[r²SCAN+rVV10] organosilicate glass (SiCOH) with two methyl groups to three Si (modelled as Si27C18O45H54), reaction Si-O + H2 → Si-H + H-O of one molecule with one Si-O bond, at one 1.64 Å bond picked for a low transition state, with the attacked Si bonded to 3 O and 1 C, and the leaving O to 2 Si at an angle of 127° to the bond, at the transition state (remark: the glass is a bond-switching model): Bader charge of the attacked Si = 3.07 e, Bader charge of the leaving O = -1.54 e, Bader charge of the molecule's attacking H = -0.61 e, Bader charge of the transferred H = 0.57 e